First-principles data

Calculations on TiMnAuP (P4/nmm) with r2SCAN+rVV10 yield a cell volume per atom of 14.1 A^3/atom. Calculations on Bi2MnHfS6 (P21/c) with r2SCAN+rVV10 yield a max. atomic moment of 4.25 μB, a saturation magnetization of 0.00 T and a FM stabilisation energy against the most favourable competing order of -13 meV per magnetic atom. With DFT (r2SCAN), we obtain for monoclinic Sb3Sr3V (P21/c) a max. atomic moment of 2.12 μB, a saturation magnetization of 0.10 T and a FM stabilisation energy against the most favourable competing order of 2 meV per magnetic atom. Calculations on BaSr2Ti2VN6 (P21/m) with DFT (PBEsol) yield a G of 45 GPa and a Young's modulus E of 121 GPa.